First-principles data

Task: estimate the r2SCAN result for ThLi₂Br₂I₄ in No. 12.
Answer: average of the 11 shortest interatomic distances from the Li site 3.858 angstrom

Q: What does HSE06 give for rutile IrO₂?
A: The lowest zone-centre optic mode frequency (negative when imaginary) is 190.8 cm⁻¹.

Task: estimate the PBEsol result for TiTe in P-6m2.
Answer: calculated bandgap energy 0.00 eV

Q: What does HSE06 give for NiIrFeNb in No. 10?
A: The net magnetization is 0.48 Bohr magnetons per atom.

Task: estimate the rigid-ion Morse (force field) result for SnSrSc₂O₆ in No. 146 (remark: without LO-TO splitting).
Answer: highest optical phonon frequency at Γ 779 cm⁻¹

Task: estimate the PBEsol result for Ga₂Ir₂YMg in No. 164 (remark: without LO-TO splitting).
Answer: highest optical phonon frequency at Γ 301 cm⁻¹

Task: estimate the HSE06 result for In₂TlH₃F₆ in No. 12.
Answer: calculated bandgap energy 3.24 eV

Q: What does AM05 give for AlFeMn₂ in No. 123 (constrained to the Mn₂FeGa lattice)?
A: The calculated bandgap energy is 0.00 eV.